DFT results

Task: estimate the WC result for AlBAs₂ (space group #115) (remark: doubtful: it includes the strain energy of another functional's geometry).
Answer: E_mix (ref. AlAs and BAs, both F4̄3m) 218.7 meV per atom